Computed values

According to r²SCAN, tetragonal CdThAs2O8 (#119) has an average QTAIM charge of Cd of 1.48 e, an average QTAIM charge of Th of 2.92 e, an average QTAIM charge of As of 2.84 e and an average QTAIM charge of O of -1.26 e. According to r²SCAN, orthorhombic Fe10Cr2Y (#71) has an average QTAIM charge of Y of 1.66 e, an average QTAIM charge of Cr of 0.42 e and an average QTAIM charge of Fe of -0.25 e. At the r²SCAN level, orthorhombic Zn10Ag2Y (#69) shows an average QTAIM charge of Y of 1.65 e, an average QTAIM charge of Ag of -0.45 e and an average QTAIM charge of Zn of -0.07 e. According to r²SCAN, orthorhombic IrRh2W (#40) has an average QTAIM charge of W of 1.20 e, an average QTAIM charge of Rh of -0.31 e and an average QTAIM charge of Ir of -0.58 e. According to r²SCAN, rhombohedral CsZr2As3O12 (#167) has an average QTAIM charge of Cs of 0.91 e, an average QTAIM charge of Zr of 2.80 e, an average QTAIM charge of As of 2.92 e and an average QTAIM charge of O of -1.27 e. At the r²SCAN level, monoclinic Rh5B2 (#15) shows an average QTAIM charge of Rh of -0.05 e and an average QTAIM charge of B of 0.12 e. At the r²SCAN level, orthorhombic TiO2 (#62) shows an average QTAIM charge of Ti of 2.36 e and an average QTAIM charge of O of -1.18 e. At the r2SCAN+rVV10 level, monoclinic Ba2GeSe4 (#11) shows an average QTAIM charge of Ba of 1.48 e, an average QTAIM charge of Ge of 1.01 e and an average QTAIM charge of Se of -0.99 e. At the r²SCAN level, tetragonal Zn3CuPd4La2 (#115) shows an average QTAIM charge of La of 1.60 e, an average QTAIM charge of Pd of -0.84 e, an average QTAIM charge of Cu of -0.11 e and an average QTAIM charge of Zn of 0.09 e. According to r²SCAN, Ba3Ag3Al (C2/m) has an average QTAIM charge of Ba of 1.12 e, an average QTAIM charge of Ag of -1.24 e and an average QTAIM charge of Al of 0.35 e. According to r2SCAN+rVV10, trigonal BiCaNaCl6 (#163) has an average QTAIM charge of Na of 0.89 e, an average QTAIM charge of Ca of 1.60 e, an average QTAIM charge of Bi of 1.77 e and an average QTAIM charge of Cl of -0.71 e. At the r²SCAN level, Zr4AlSn (I422) shows an average QTAIM charge of Zr of 0.74 e, an average QTAIM charge of Al of -0.93 e and an average QTAIM charge of Sn of -2.03 e.